Computed values

When the reaction Mo(N(CH3)2)* → Mo(CH3NCH2)* + H* on Mo/N-terminated β-Mo2N(001) is calculated with harmonic transition-state theory on rev-vdW-DF2 (remark: this method missed its lab check on barriers; the barrier may be too low, as DFT didn't follow the whole path), the base-10 logarithm of the forward reaction rate constant in s⁻¹ at 200 °C is 6.2, the base-10 logarithm of the forward reaction rate constant in s⁻¹ at 300 °C is 7.6, the base-10 logarithm of the forward reaction rate constant in s⁻¹ at 400 °C is 8.6 and the 300 °C reverse rate constant per site at unit coverages, log10(k/s⁻¹) is 5.2.
When ligand dissociation Ir(C2H4)2(acac)* → acac* + Ir(C2H4)2* on the (111) facet of Ir (acac: acetylacetonate) is calculated with harmonic transition-state theory on r²SCAN+rVV10//rev-vdW-DF2 (remark: the same calculation in rev-vdW-DF2 missed its lab check on barriers; it probably has a faster way to split; DFT didn't follow the whole path), the base-10 logarithm of the forward reaction rate constant in s⁻¹ at 200 °C is 8.6, the base-10 logarithm of the forward reaction rate constant in s⁻¹ at 300 °C is 9.4, the base-10 logarithm of the forward reaction rate constant in s⁻¹ at 400 °C is 10.0, the 300 °C reverse rate constant per site at unit coverages, log10(k/s⁻¹) is 2.5 and the common logarithm of the reaction probability per molecule striking the surface from the gas at 300 °C is 0.0.
When the surface reaction cyclo[CCCH2CH2CHCHCH2CH](ads) → cyclo[CCCH2CH2CCHCH2CH](ads) + H(ads) on Rh(211) is calculated with harmonic transition-state theory on r²SCAN+rVV10//rev-vdW-DF2 (remark: the same calculation in rev-vdW-DF2 missed its lab check on barriers; the slab's lower magnetic state isn't used), the base-10 logarithm of the forward reaction rate constant in s⁻¹ at 200 °C is 6.7, the base-10 logarithm of the forward reaction rate constant in s⁻¹ at 300 °C is 7.8, the base-10 logarithm of the forward reaction rate constant in s⁻¹ at 400 °C is 8.7 and the 300 °C reverse rate constant per site at unit coverages, log10(k/s⁻¹) is 8.6.
We ran harmonic transition-state theory on optB88-vdW//rev-vdW-DF2 on Al(CH3)2I* → Al(CH3)2* + I* on the Al-terminated Al3Ti(110) surface (remark: the same calculation in rev-vdW-DF2 missed its lab check on barriers; an adsorbate has partly split; no saddle, as the path falls straight to the products; further bonds break past the saddle) and found that its base-10 logarithm of the forward reaction rate constant in s⁻¹ at 200 °C is 12.2, its base-10 logarithm of the forward reaction rate constant in s⁻¹ at 300 °C is 12.1 and its base-10 logarithm of the forward reaction rate constant in s⁻¹ at 400 °C is 12.1.
We ran harmonic transition-state theory on RPBE//rev-vdW-DF2 on the reaction of adsorbed Al(CH3)3 with adsorbed RuF5 to form adsorbed Al(CH3)3F and RuF4 on Ru(0001) (remark: a lower path, on which other bonds change too, may exist; no saddle, as the path falls straight to the products; further bonds break past the saddle) and found that its lg(k_f/s⁻¹) at 200 °C, site-normalised, unit coverages is 6.5, its lg(k_f/s⁻¹) at 300 °C, site-normalised, unit coverages is 7.5 and its lg(k_f/s⁻¹) at 400 °C, site-normalised, unit coverages is 8.3.
We ran harmonic transition-state theory on optB88-vdW//rev-vdW-DF2 on the reaction NH3* → NH2* + H* on Mo(110) precovered with 3.6 Br per nm² (1.12 nm² cell) (remark: the same calculation in rev-vdW-DF2 missed its lab check on clean surfaces' barriers) and found that its base-10 logarithm of the forward reaction rate constant in s⁻¹ at 200 °C is 5.8, its base-10 logarithm of the forward reaction rate constant in s⁻¹ at 300 °C is 6.9, its base-10 logarithm of the forward reaction rate constant in s⁻¹ at 400 °C is 7.7 and its 300 °C reverse rate constant per site at unit coverages, log10(k/s⁻¹) is -0.1.
When CH2N(ads) → CH2(ads) + N(ads) on the W(110) surface is calculated with harmonic transition-state theory on r²SCAN+rVV10//rev-vdW-DF2 (remark: the same calculation in rev-vdW-DF2 missed its lab check on barriers), the base-10 logarithm of the forward reaction rate constant in s⁻¹ at 200 °C is 5.0, the base-10 logarithm of the forward reaction rate constant in s⁻¹ at 300 °C is 6.4, the base-10 logarithm of the forward reaction rate constant in s⁻¹ at 400 °C is 7.5 and the 300 °C reverse rate constant per site at unit coverages, log10(k/s⁻¹) is -3.4.
We ran harmonic transition-state theory on rev-vdW-DF2 on SiFN(CH3)2(ads) → SiN(CH3)2(ads) + F(ads) on Si-terminated PtSi(011) (axes b < a < c) (remark: this method missed its lab check on barriers) and found that its base-10 logarithm of the forward reaction rate constant in s⁻¹ at 200 °C is 4.4, its base-10 logarithm of the forward reaction rate constant in s⁻¹ at 300 °C is 6.0, its base-10 logarithm of the forward reaction rate constant in s⁻¹ at 400 °C is 7.1 and its 300 °C reverse rate constant per site at unit coverages, log10(k/s⁻¹) is 3.9.
When the surface step Co(CH2CHCH2)(CO)3* + O* → Co(CH2CHCH)(CO)3* + OH* on the (0001) face of cobalt is calculated with harmonic transition-state theory on rev-vdW-DF2 (remark: this method missed its lab check on barriers), the lg(k_f/s⁻¹) at 200 °C, site-normalised, unit coverages is 3.0, the lg(k_f/s⁻¹) at 300 °C, site-normalised, unit coverages is 4.8, the lg(k_f/s⁻¹) at 400 °C, site-normalised, unit coverages is 6.1 and the 300 °C reverse rate constant per site at unit coverages, log10(k/s⁻¹) is 2.1.
When cyclo[CH2CH2CH2CH2CH]* → cyclo[CH2CH2CH2CHCH]* + H* on Al/Sc-terminated Al3Sc(111) is calculated with harmonic transition-state theory on r²SCAN+rVV10//rev-vdW-DF2 (remark: the same calculation in rev-vdW-DF2 missed its lab check on barriers), the base-10 logarithm of the forward reaction rate constant in s⁻¹ at 200 °C is 7.0, the base-10 logarithm of the forward reaction rate constant in s⁻¹ at 300 °C is 8.1, the base-10 logarithm of the forward reaction rate constant in s⁻¹ at 400 °C is 8.9 and the 300 °C reverse rate constant per site at unit coverages, log10(k/s⁻¹) is 6.9.
When the dissociation of adsorbed SiHCH3 into adsorbed CH3 and adsorbed SiH on the Ru/Si-terminated (110) surface of CsCl-type RuSi is calculated with harmonic transition-state theory on RPBE//rev-vdW-DF2, the base-10 logarithm of the forward reaction rate constant in s⁻¹ at 200 °C is 0.4, the base-10 logarithm of the forward reaction rate constant in s⁻¹ at 300 °C is 2.5, the base-10 logarithm of the forward reaction rate constant in s⁻¹ at 400 °C is 4.0 and the 300 °C reverse rate constant per site at unit coverages, log10(k/s⁻¹) is 10.6.
We ran harmonic transition-state theory on r²SCAN+rVV10//rev-vdW-DF2 on the dissociation of adsorbed SiH into adsorbed H and Si on the Si-terminated IrSi(011) surface (lattice parameters b < a < c) (remark: the same calculation in rev-vdW-DF2 missed its lab check on barriers; no saddle, as the path falls straight to the products) and found that its base-10 logarithm of the forward reaction rate constant in s⁻¹ at 200 °C is 9.0, its base-10 logarithm of the forward reaction rate constant in s⁻¹ at 300 °C is 9.6, its base-10 logarithm of the forward reaction rate constant in s⁻¹ at 400 °C is 10.1 and its 300 °C reverse rate constant per site at unit coverages, log10(k/s⁻¹) is 7.8.
We ran harmonic transition-state theory on r²SCAN+rVV10//rev-vdW-DF2 on the elementary reaction MoF6* → MoF5* + F* on Si-terminated MoSi2(112) (tetragonal phase) at a preadsorbed Si coverage of 16.9 nm⁻² (1.24 nm² cell) (remark: the same calculation in rev-vdW-DF2 missed its lab check on clean surfaces' barriers; the layer rearranges into a lower form than its reference; the layer has a lower arrangement that the search missed; the surface itself rearranges; counts from the reactant's rearranged layer; only an estimate, as no saddle converged; further bonds break past the saddle) and found that its base-10 logarithm of the forward reaction rate constant in s⁻¹ at 200 °C is 12.5, its base-10 logarithm of the forward reaction rate constant in s⁻¹ at 300 °C is 12.6 and its base-10 logarithm of the forward reaction rate constant in s⁻¹ at 400 °C is 12.7.
When the splitting of Ta(CH3O)4* into Ta(CH3O)3* and CH3O* on the TaSi2(10-12) surface with silicon as the outermost layer is calculated with harmonic transition-state theory on RPBE//rev-vdW-DF2, the base-10 logarithm of the forward reaction rate constant in s⁻¹ at 200 °C is -1.0, the base-10 logarithm of the forward reaction rate constant in s⁻¹ at 300 °C is 1.1 and the base-10 logarithm of the forward reaction rate constant in s⁻¹ at 400 °C is 2.6.
We ran harmonic transition-state theory on rev-vdW-DF2 on the Zr(CH2)(CH3)* → Zr(CH3)* + CH2* step on the Si-terminated ZrSi2(021) slab (bulk axes ordered c < a < b) (remark: this method missed its lab check on barriers; the barrier may be too low, as DFT didn't follow the whole path) and found that its base-10 logarithm of the forward reaction rate constant in s⁻¹ at 200 °C is 0.3, its base-10 logarithm of the forward reaction rate constant in s⁻¹ at 300 °C is 2.5, its base-10 logarithm of the forward reaction rate constant in s⁻¹ at 400 °C is 4.0 and its 300 °C reverse rate constant per site at unit coverages, log10(k/s⁻¹) is 5.1.
When CH3CHCHCCH(a) → CH3CCHCCH(a) + H(a) on IrAl(110)-Al/Ir is calculated with harmonic transition-state theory on RPBE//rev-vdW-DF2, the base-10 logarithm of the forward reaction rate constant in s⁻¹ at 200 °C is 6.6, the base-10 logarithm of the forward reaction rate constant in s⁻¹ at 300 °C is 7.8, the base-10 logarithm of the forward reaction rate constant in s⁻¹ at 400 °C is 8.7, the 300 °C reverse rate constant per site at unit coverages, log10(k/s⁻¹) is 4.6 and the common logarithm of the reaction probability per molecule striking the surface from the gas at 300 °C is 0.0.